Simulation summary

At the TASK level, an ultrathin sheet of ScOBr shows an ionization energy of 7.9 eV. In the lab, Co (Fm-3m) shows a mean surface energy of 1.95 J/m² (solid at melting point). According to PBEsol+SOC, a (111) slab of beta-Co (10.0 Å thin film) has a surface formation energy of 2.5 J/m2. According to GGA-PBEsol, a (001) slab of monoclinic FeTeO<sub>3</sub>F (P2<sub>1</sub>/c, monoclinic) (18.5 Å thin film) (remark: not the ground state) has a highest spin moment of any atom of 3.856 Bohr magnetons. According to GGA-PBEsol, a (11-20) slab of trigonal SrInAlGe<sub>2</sub> (strontium indium aluminum germanide) (P3m1, trigonal) (4.4 Å thin film) has a surface formation energy of 0.7 J/m2. According to HSE06 hybrid DFT, orthorhombic ZnSiO<sub>3</sub> (Ibam, orthorhombic) has a theoretical maximum bandgap in the neighbourhood of the Fermi energy of 5.378 eV and a theoretical HOMO-LUMO gap of 5.378 eV. According to r2SCAN meta-GGA, Tl substituting for In (Tl<sub>In</sub>) in tetragonal intermetallic Ca<sub>2</sub>Au<sub>3</sub>InGa<sub>4</sub> (P-4m2, tetragonal) (on 1 of 4 sublattice sites) has an a-axis length of 4.324 Å, a length of lattice vector c of 11.15 Å, a ⟨d<sub>NN</sub>⟩ (dopant site, 8-fold coordination) of 2.922 Å and a lattice volume change on a per-atom basis of 0.430 %. At the SevenNet-l3i5 (machine-learned potential) level, Si substituting for Ga (Si<sub>Ga</sub>) (site 1 of 2) in rhombohedral In<sub>3</sub>Ga<sub>2</sub>AlN<sub>6</sub> (indium gallium aluminum nitride) (R3, rhombohedral) (on 1 of 4 sublattice sites) shows a substitutional energy of -0.8 eV. According to BEEF-vdW, Mg substituting for Tl (Mg<sub>Tl</sub>) in monoclinic TlCuPSe<sub>3</sub> (P2<sub>1</sub>/c, monoclinic) (on 1 of 8 sublattice sites) (remark: doubtful: it includes the strain energy of another functional's geometry) has a substitutional energy of 0.9 eV. According to N12, HfCo2Al5 (I4/mmm) has a theoretical band gap of 0.0 eV. According to r2SCAN meta-GGA, a neutral Sb vacancy (site 3 of 3) in Ga8PAs4Sb3 (Cm) (32-atom cell, from the pure elements) has an E<sub>f</sub> of 2.8 eV. At the r²SCAN+rVV10 level, neutral vanadium on the Mo site in cubic intermetallic VMoMn<sub>4</sub> (F-43m, cubic) (simulation box of 24 atoms) shows a density of states within about 0.4 eV of the Fermi energy of 1.361 states/eV per atom. According to HSE06 hybrid DFT, a (110) slab of triclinic SrPS<sub>4</sub> (P-1, triclinic) (10.8 Å thin film) has a theoretical minimum direct band gap of 3.542 eV. According to r2SCAN meta-GGA, tetragonal intermetallic V<sub>4</sub>Mo<sub>3</sub>Co (P4/mmm, tetragonal) has an a-axis length of 3.036 Å and a length of lattice vector c of 11.96 Å. According to GGA-PBEsol, rhombohedral ZnCuSn<sub>2</sub>O<sub>6</sub> (zinc copper tin oxide) (R3, rhombohedral) has a formation energy of -1.4 eV/atom. At the HSEsol level, the (010) surface of Sc4BBrCl4 (C2/m) (5.3 Å film) shows a theoretical band gap of 0.0 eV. At the PET-OMAD-S (machine-learned potential) level, Ge substituting for In in La3InO (R-3m) (1 in 7) shows a substitutional energy of -0.2 eV.